First-principles data

When AlIn₃NPAs₂ [Pmm2] is calculated with GAM, the E_form is 0.15 eV atom⁻¹.
When ZrTiCoGe [Pmc2₁] is calculated with r2SCAN meta-GGA, the E_form is -0.52 eV atom⁻¹.
When RaPbTeO₆ [P312] is calculated with r2SCAN+rVV10, the E_form is -1.68 eV atom⁻¹.
We ran r2SCAN meta-GGA on Ti₂Pt₆Cu₃Ag [Cm] and found that its E_form is -0.56 eV atom⁻¹.
When an atomically thin sheet of ordered PbS₀.₅Te₀.₁₂₅Se₀.₃₇₅ is calculated with DFT-LDA (remark: doubtful: it includes the strain energy of another functional's geometry), the E_form is -0.36 eV atom⁻¹.
We ran SevenNet-0 (machine-learned potential) on Ba2Sr2P2O [I4/mmm] and found that its E_form is -1.59 eV atom⁻¹.
We ran PET-OMat-S (machine-learned potential) on Pu₂ZnGa₃ [R-3m] and found that its E_form is -0.43 eV atom⁻¹.
We ran r2SCAN+SOC on Ca3PtGa3Sn2 [P-62m] (remark: doubtful: it includes the strain energy of another functional's geometry) and found that its E_form is -0.69 eV atom⁻¹.
When Ba₄Sr₄Ca₅ [I4/m] is calculated with GGA-PBEsol, the E_form is 0.03 eV atom⁻¹.
We ran HSE06 hybrid DFT on NiPdSi [P-62m] and found that its E_form is -0.62 eV atom⁻¹.
When BaMg₂AuSi [I4mm] is calculated with GGA-PBEsol, the E_form is -0.51 eV atom⁻¹.
When Mo₂AlC [R3m] is calculated with r2SCAN+SOC, the E_form is -0.19 eV atom⁻¹.
When USSe [Pnma] is calculated with HSE06 hybrid DFT (remark: doubtful: it includes the strain energy of another functional's geometry), the E_form is -1.86 eV atom⁻¹.
We ran GGA-PBEsol on SrZn₂AlSi [I4mm] and found that its E_form is -0.31 eV atom⁻¹.
We ran rMS-RPBEl on Ni₅Ga₂Sb [I4/mmm] (remark: doubtful: it includes the strain energy of another functional's geometry) and found that its E_form is -0.29 eV atom⁻¹.
When V2WSi3Ge3 [C2] is calculated with DFT-LDA (remark: doubtful: it includes the strain energy of another functional's geometry), the E_form is -0.31 eV atom⁻¹.
When VCr₃Ru₄ [Im-3m] is calculated with SevenNet-l3i5 (machine-learned potential), the E_form is -0.07 eV atom⁻¹.
When Ga₂Al₅N₇ [Imm2] is calculated with GGA-PBEsol, the E_form is -1.20 eV atom⁻¹.
We ran PET-OMAD-S (machine-learned potential) on NbW [P4/nmm] and found that its E_form is -0.03 eV atom⁻¹.
When tolovkite (IrSbS) [P213] is calculated with PET-OMat-S (machine-learned potential), the E_form is -0.48 eV atom⁻¹.
When HfPdGe [Pnma] is calculated with DFT-LDA (remark: doubtful: it includes the strain energy of another functional's geometry), the E_form is -0.88 eV atom⁻¹.
We ran r2SCAN+rVV10 on Pd₂CoCuIn₈ [I4/mmm] and found that its E_form is -0.24 eV atom⁻¹.
We ran GGA-PBEsol on BaIn₆AlGa [P4mm] and found that its E_form is -0.15 eV atom⁻¹.
When Cs₂HfCl₄Br₂ [C2/m] is calculated with DFT-LDA (remark: doubtful: it includes the strain energy of another functional's geometry), the E_form is -2.11 eV atom⁻¹.
We ran GGA-PBEsol on K₂Pd₃Te₄ [Fmmm] and found that its E_form is -0.59 eV atom⁻¹.
When ZrOsFeSn [P-43m] is calculated with AM05 (remark: doubtful: it includes the strain energy of another functional's geometry), the E_form is -0.27 eV atom⁻¹.
When K₄H₃F [I4/mmm] is calculated with HSE06 hybrid DFT, the E_form is -0.86 eV atom⁻¹.
When ordered Hf₀.₅Ti₀.₅Nb₂Ga₃ [C2/m] is calculated with r2SCAN meta-GGA, the E_form is -0.37 eV atom⁻¹.
We ran BEEF-vdW on ZrNi₂Si [P6₃/mmc] (remark: doubtful: it includes the strain energy of another functional's geometry) and found that its E_form is -0.70 eV atom⁻¹.
We ran r2SCAN-L on LaRh₂Si₂ [I4/mmm] (remark: doubtful: it includes the strain energy of another functional's geometry) and found that its E_form is -1.03 eV atom⁻¹.
When Ca₂Bi₂Te₃SeBr₂ [Cm] is calculated with r2SCAN meta-GGA, the E_form is -1.22 eV atom⁻¹.
We ran HSE06 hybrid DFT on PdAu₅In₂ [Pbam] (remark: doubtful: it includes the strain energy of another functional's geometry) and found that its E_form is -0.25 eV atom⁻¹.